Calculated properties

Compound, Space group, System, Theory, Result
Tm-Ir-Cu compound Tm₂Ir₂Cu, "Immm, No. 71", (001) facet, DFT (r2SCAN), work function 2.5 eV
chromium tungsten oxide CrWO₄, "Cmmm, No. 65", (010) facet, DFT (r2SCAN), work function 4.9 eV
Sr-Ni-Ga compound Sr₃Ni₂Ga₃, "Cmcm, No. 63", -, DFT (r2SCAN), shear modulus 19 GPa; Young's modulus 50 GPa
CsYHgTe3, Cmcm, -, r2SCAN+rVV10, shear modulus 14 GPa; Young's modulus 36 GPa